SiO2 (I4/mmm), at 6 GPa
functional: PBE+D3
conduction-band effective mass: 1.28 mₑ
experimental value: SiO2 (amorphous): electron mass 0.5 m_e (film, tunnelling effective mass, thermally grown thin oxide, Fowler-Nordheim tunnelling)

cubic perovskite KPbBr3
functional: SCAN
conduction-band effective mass: 0.21 mₑ